{"compound": "C₁₈H₁₆BNO₄", "space_group": "Cc, monoclinic", "method": "r²SCAN+rVV10", "electron effective mass for density of states calculations [m_e]": 18, "conduction band effective density of states N_c at 300 K [cm^-3]": 1.9e+21, "gap to the next-higher conduction band [eV]": 0.00, "valence band DOS mass [m_e]": 19, "VB effective density of states at 300 K [cm^-3]": 2.1e+21, "energy separation ΔE to the next valence band [eV]": 0.00}
{"compound": "AgCd₂GaTe₄", "space_group": "I4̄2m, tetragonal", "method": "r²SCAN+rVV10", "electron effective mass for density of states calculations [m_e]": 0.092, "conduction band effective density of states N_c at 300 K [cm^-3]": 6.9e+17, "gap to the next-higher conduction band [eV]": 1.43, "hole eff. mass [m_e]": 0.56, "valence band DOS mass [m_e]": 0.71, "VB effective density of states at 300 K [cm^-3]": 1.5e+19}